Compound, Symmetry, System, Functional, Remark, Result
Cu2GeS3, Imm2, dilute P solute, r2SCAN meta-GGA, it replaces S, heat of solution at saturation -0.02 eV; change of volume -0.9 Å³ per solute atom
hexagonal Mn₃Sn, #194, Ni as a dilute alloying solute, r2SCAN meta-GGA, it replaces Mn, heat of solution at saturation 0.31 eV; change of volume -5.2 Å³ per solute atom; solute moment 0.6 μB
Mn₃B₄, #71, Ga as a dilute alloying solute, r2SCAN meta-GGA, it replaces Mn, heat of solution at saturation 1.90 eV; change of volume 2.2 Å³ per solute atom
famatinite-type Cu₃SbSe₄, -, Si as a dilute alloying solute, r2SCAN meta-GGA, it replaces Sb, heat of solution at saturation 0.01 eV; change of volume -18.8 Å³ per solute atom
MoB, I41/amd, dilute Al solute, r2SCAN meta-GGA, it replaces Mo, heat of solution at saturation 0.74 eV; change of volume -1.2 Å³ per solute atom
TiRu3O8, Immm, dilute Si solute, r2SCAN meta-GGA, it replaces Ti, heat of solution at saturation 0.83 eV; change of volume -7.2 Å³ per solute atom
orthorhombic perovskite SRO, -, Sb as a dilute alloying solute, r2SCAN meta-GGA, it replaces Ru, heat of solution at saturation 0.63 eV; change of volume 4.7 Å³ per solute atom
Cr2AlC MAX phase, P63/mmc, dilute Pd solute, r2SCAN meta-GGA, it replaces Al, heat of solution at saturation 1.20 eV; change of volume 1.8 Å³ per solute atom